Simulation summary

r²SCAN run on InNZr2 MAX phase, point defect H_i finished: single-atom hydrogen binding energy in the host = -0.08 eV, partial atomic volume of a single added H atom = 1.4 Å3, difference in total cell magnetic moment (with minus without one interstitial H atom) = 0.00 μB
r²SCAN run on Al8C7Hf (space group R-3m, #166) finished: V/N = 11.6 Å3/atom